First-principles data

With PBEsol ΔSCF on r2SCAN+rVV10 geometries, we obtain for a surface Hf atom (bonded to 4 O, and to N of the adsorbate; 0.7 Å below the adsorbate-free surface's top heavy atom) beside intact adsorbed SiMe2(NMe2)2 on clean (001)-oriented monoclinic HfO₂ surface (adsorbate coverage of 0.95 per nm²) (remark: its lab check passed, but had no case like this; the surface is metastable, as it has a lower form; its calibration, in a metal, may not carry over; a bond of the surface opens; less sure for a transition metal in a compound) a core-level Hf 4f7/2 binding energy (from the vacuum level of the adsorbate-free surface, calibrated to one measured line) of 21.90 eV.
With PW6B95-D3(BJ)//ωB97X-D3(BJ), we obtain for the reactant complex of the gas-phase oxidative addition Cu(hfac) + H2O → CuH(hfac)(OH) (singlet; hfac: hexafluoroacetylacetonate) (remark: not checked against measurements) an enthalpy at 298 K relative to the separated reactants of -76.4 kJ/mol.